First-principles data

With HSE06 at r2SCAN's lattice, we obtain for C-site B in 4H-silicon carbide (4H polytype, charge 0, nearly C3v symmetry, atom: the defect's B, with 4 Si as neighbours) a highest single-atom vibrational wavenumber in a 96-site cell with one k-point and all other atoms frozen of 756 cm^-1.